compound  symmetry  method  average Bader volume per Sc atom [Å3]  average Bader volume per Ni atom [Å3]  average Bader volume per Pt atom [Å3]
tetragonal ScNi₂Pt  P4/mmm  r2SCAN meta-GGA  9.2  12.8  19.8